First-principles data

Task: estimate the DFT-HSE06 result for the (001) surface of YPo (Fm-3m) (6.2 Å film).
Answer: electron work function 3.3 eV

Q: What does HISS+SOC give for the (110) surface of Y2SbTe (P4/mmm) (12.2 Å film) (remark: doubtful: it includes the strain energy of another functional's geometry)?
A: The E_surf is 0.5 J m-2.

Task: estimate the optB88-vdW result for a Pd substitutional on Cu (Pd_{Cu}) in chalcopyrite CuAlSe2 (1 in 16).
Answer: theoretical electronic gap between occupied and empty levels 0.107 eV

Task: estimate the DFT-PBEsol result for a neutral vacant Zn site (Va_{Zn}) in tetragonal MgCdZn2O4 (#111) (32-atom cell, from the pure elements).
Answer: E_form 5.7 eV

Task: estimate the DFT-HSE06 result for a Hf substitutional on Al (Hf_{Al}) in CsCl-type NiAl (12.5% Hf).
Answer: mean density of states in a window of roughly ±0.4 eV centred on EF 0.350 states/eV per atom

Q: What does DFT-HSE06 give for BeZnSi2P4 (I-4)?
A: The theoretical widest band gap in the vicinity of the Fermi level is 2.009 eV and the theoretical electronic gap between occupied and empty levels is 2.009 eV.

Task: estimate the DFT-r2SCAN result for a (010)-oriented surface of monoclinic YS2 (#12) (8.5 Å film).
Answer: E_surf 0.8 J m-2

Q: What does DFT-PBEsol give for Ge substituting for Sn in Ti2NbSn (P42/mmc) (1 in 8)?
A: The substitution energy is -0.5 eV.

Q: What does SOGGA give for a neutral native P interstitial (P_{i}) in hexagonal LiSrP (#194) (24-atom cell, from the pure elements)?
A: The E_form is 1.4 eV.

Task: estimate the DFT-HSE06 result for tetragonal Y2PoTe (#123).
Answer: theoretical band gap Eg 0.0 eV

Q: What does DFT-HSE06 give for MgZn2V2O8 (C2/m)?
A: The Debye temperature from elastic wave velocities is 533.6 K.

Q: What does SOGGA give for a neutral vacant Ti site (Va_{Ti}) in tetragonal CaTi2Ga4 (#139) (28-atom cell)?
A: The mean density of states in a window of roughly ±0.4 eV centred on EF is 0.811 states/eV per atom.

Q: What does DFT-PBEsol give for a (001)-oriented surface of tetragonal ordered Ge0.8Si0.2 (#141) (14.0 Å film, hydrogen-capped)?
A: The ionization potential is 4.5 eV.

Q: What does PBEsol+DMFT give for orthorhombic VWIr2 (#74)?
A: The largest long-lived d-shell local moment in the paramagnetic state is 0.197 μB, the max. instantaneous d moment is 1.827 μB and the quasi-particle mass in units of the bare band mass is 1.110.

Task: estimate the DFT-r2SCAN result for monoclinic PbGe3SSe3 (#8) (remark: doubtful: it relaxed to a cell whose proportions differ from the given one's by over 8%).
Answer: formation enthalpy -0.3 eV/atom

Task: estimate the DFT-r2SCAN result for rhombohedral VInGa3 (#166).
Answer: formation enthalpy -0.1 eV/atom

Q: What does DFT-PBEsol give for the (110) surface of Ba3Ga2 (C2/c) (18.4 Å film)?
A: The mean density of states in a window of roughly ±0.2 eV centred on EF is 0.783 states/eV per atom.

Task: estimate the DFT-r2SCAN result for a Lu substitutional on Ba (Lu_{Ba}) in rhombohedral Ba2LaRuO6 (#148) (1 in 6) (remark: not the ground state).
Answer: largest atomic spin magnetic moment 1.698 μB

Task: estimate the DFT-HSE06 result for Mn substituting for Li in LiNbO2 (P63/mmc) (12.5% Mn).
Answer: theoretical widest band gap in the vicinity of the Fermi level 2.082 eV, theoretical electronic gap between occupied and empty levels 0.000 eV, total spin magnetic moment of the cell 4 μB and largest atomic spin magnetic moment 4.332 μB

Task: estimate the rev-vdW-DF2 result for Mo2Se3Te (P2/m).
Answer: mh* (harmonic average over directions) 1.292 m_e

Task: estimate the HISS result for a Zr substitutional on La (Zr_{La}) in tetragonal CaLaPd5P2 (#123) (1 in 4).
Answer: mean density of states in a window of roughly ±0.4 eV centred on EF 0.174 states/eV per atom

Q: What does HSE12s give for a (001)-oriented surface of orthorhombic TiPdP (#62) (3.6 Å film)?
A: The theoretical band gap Eg is 0.0 eV.

Task: estimate the TPSSh result for monoclinic TiS3 (#11).
Answer: theoretical widest band gap in the vicinity of the Fermi level 0.855 eV and theoretical electronic gap between occupied and empty levels 0.855 eV
Experiment gives it a band gap of 1.3 eV.

Q: What does DFT-HSE06 give for a neutral native N interstitial (N_{i}) in orthorhombic Ti2CrCN2 (#71) (30-atom cell)?
A: The mean density of states in a window of roughly ±0.4 eV centred on EF is 0.148 states/eV per atom, the spin polarization near EF is -55.20 %, the total spin magnetic moment of the cell is 11.02 μB and the largest atomic spin magnetic moment is 2.435 μB.